Compound	Symmetry	Case	Functional	Calculated band-gap energy [eV]
ScAl3Se4Te2	C2, no. 5	-	QSGW	1.50
LaYIrGa	Amm2, no. 38	(010) facet, 10.4 Å thick layer	HSE06 hybrid DFT	0.00